DFT results

With HSE06, we obtain for the (100) surface plane of ordered Sr₀.₅Ca₀.₅NbO₃ [I-42m] (film thickness 11.2 Å) (remark: doubtful: it includes the strain energy of another functional's geometry) a surface energy of 1.3 J m⁻². With r2SCAN+D3(BJ)-ATM, we obtain for the neutral Bᵢ defect in YScRuAg [P4mm] (calculated in a cell of 32 atoms) a DOS near EF (about ±0.4 eV) of 0.550 states/eV per atom.